Simulation summary

With r2SCAN+rVV10 on r2SCAN geometries, we obtain for one impact of a neutral 25 eV Ar atom on bare Si(100), with buckled dimers (p(2×2)) (incident along the normal, on a line that passes 1.31 Å from Si 0.7 Å below the top and 0.90 Å from Si 1.4 Å below the top, slab at 0 K, at the moment of the greatest force on the projectile) (remark: not checked against measurements; one trajectory, not a mean) an E_pot relative to the resting slab plus the isolated projectile of 10.31 eV.

Calculations on wurtzite GaN containing 16.7 at.% scandium relative to total cations (stress-free, one quasi-random Ga40Sc8N48 cell, lowest unconstrained path found for polarization reversal in 48 formula units) with DFT-LDA (remark: not checked against measurements) yield an energy barrier to polarisation reversal, ΔE_b of 102.6 meV per formula unit.

With r2SCAN meta-GGA, we obtain for V_N near the Si4O5N2/Si(001) interface (4.1 Å into the amorphous Si4O5N2 from interface 1, at a site bonded to 3 Si, Fermi level at the VBM of Si, against N2 molecules) (remark: one site in one model; the defect moves or rebonds away from this site; includes a wider rearrangement of the stack; not checked against measurements) a ΔE_f, charge state +1 of 4.25 eV.

With LAK on r2SCAN geometries, we obtain for a Ga atom (bonded to 4 O; 2.35 Å from the defect) at interstitial H (charge +1; as a hydroxyl; nearest metals Ga at 2.4 Å, Zn at 2.5 Å, In at 2.7 Å, Ga at 2.8 Å and In at 3.1 Å) in amorphous InGaZnO4 (remark: such values missed their lab check; a learned potential made the glass) a C_Q(⁷¹Ga) of 22.4 MHz.

With r2SCAN-D4//ωB97X-D3(BJ), we obtain for gas-phase ligand exchange between BCl3 and BH3 to form BHCl2 and BH2Cl (remark: not checked against measurements) a TS enthalpy at 298 K relative to separated reactants (singlet pathway, step 2 of 2) of -26.4 kJ/mol.

With rev-vdW-DF2//r2SCAN+rVV10, we obtain for the reaction Ga(CH3)3(g) → Ga(CH3)2* + CH3* (dissociative adsorption; Ga(CH3)2 goes to the P atom and CH3 to the In atom) at two bonded surface atoms (bare In and bare P) on InP(110) (clean surface) (1.47 nm² cell) (remark: r2SCAN+rVV10 missed its lab check on barriers) an energy barrier relative to the adsorbed reactants of 0.38 eV, a TS energy relative to isolated reactants of -0.65 eV and a backward energy barrier of 0.45 eV.

With optB88-vdW//rev-vdW-DF2, we obtain for Si2H6* dissociation to SiH3SiH2* + H* on O/Ru(0001) with 5.9 O atoms/nm² (1.02 nm² cell) (remark: the same calculation in rev-vdW-DF2 missed its lab check on clean surfaces' barriers) a saddle-point energy with respect to the gaseous reactant of -3.44 eV.

With LC-ωPBE-D3(BJ)/SMD//B3LYP-D4, we obtain for the aqueous reaction H2O + H4O6Si4 (SMILES O1[SiH]2O[SiH]3O[SiH]1O[SiH](O2)O3) → H6O7Si4 (SMILES O[SiH]1O[SiH]2O[SiH](O)O[SiH](O1)O2) (undissociated molecules at 1 mol/L in pure water, no explicit solvent) (remark: checked against only a few measurements) a G(products) − G(reactants) at 25 °C of -52.0 kJ/mol.

Calculations on the reaction Si-O + HF → Si-F + H-O of one molecule with one Si-O bond in porous organosilicate glass (SiCOH) with two methyl groups to three Si (modelled as Si27C18O45H54) (at one 1.62 Å bond picked for a low transition state, with the attacked Si bonded to 3 O and 1 C, and the leaving O to 2 Si at an angle of 136° to the bond) with r2SCAN+rVV10 (remark: the glass is a bond-switching model; the highest of 2 saddles) yield a ZPE of the transition state minus that of the free gas and the empty glass of 0.02 eV.

Calculations on a C dangling bond (backed by three Si) near the interface of SiO2 on the polar faces of 4H-SiC (model 4) (1.0 Å into the 4H-SiC from interface 2, the C face, (000-1), of 4H-SiC against SiO2) with r2SCAN meta-GGA (remark: one site in one model; the same calculation in HSE06 failed its lab check) yield a 0/-1 trap level above the valence band edge of 4H-SiC of 1.29 eV.

Calculations on H2O + SiF(OH)2(CH2SiH3) → SiH3(CH3) + SiF(OH)3 (in water) (undissociated molecules at 1 mol/L in pure water, no explicit solvent) with PBE0-D3(BJ)/SMD//B3LYP-D4 (remark: checked against only a few measurements) yield a G(products) − G(reactants) at 25 °C of -85.3 kJ/mol.

Calculations on an In atom (bonded to 5 O; to 6 O without the defect; 2.61 Å from the defect) at an O vacancy holding one H (charge +1; as H on metal; the missing O was bonded to 2 In and 2 Zn; nearest metals Zn at 1.8 Å, Zn at 2.3 Å, In at 2.5 Å, In at 2.6 Å and Zn at 2.8 Å) in amorphous oxide of In and Zn in the atomic ratio 1:3 with LAK on r2SCAN geometries (remark: such values missed their lab check, which had only other elements; a learned potential made the glass) yield a ¹¹⁵In NQCC (C_Q) of 345 MHz.